Simulation summary

| Formula | Space group | Case | Theory | Remark | Result |
|---|---|---|---|---|---|
| TaVN | P3m1 | (11-20) surface, 7.5 Å film | HSE06 | doubtful: it includes the strain energy of another functional's geometry | surface formation energy 2.96 J m-2 |
| orthorhombic BaS3Te | Pnma | (001)-oriented surface, 16.5 Å film | r2SCAN+SOC | doubtful: it includes the strain energy of another functional's geometry | surface formation energy 0.29 J m-2 |
| orthorhombic Ge2PtTi | Pmc21 | (010)-oriented surface, 12.9 Å film | r2SCAN | - | theoretical energy band gap 0.00 eV |
| cubic AgAuScY | F-43m | neutral Sc vacancy defect (Vac(Sc)), 32-atom cell, from the pure elements | HSE06 | doubtful: it includes the strain energy of another functional's geometry | E_f 1.65 eV |